{"formula": "triclinic CoBiBaO4", "sg": "P-1", "xc": "r2SCAN+U", "volume [Å³ per atom]": 18}
{"formula": "trigonal ScYRbBr6", "sg": "P-31c", "xc": "r2SCAN+rVV10", "volume [Å³ per atom]": 36}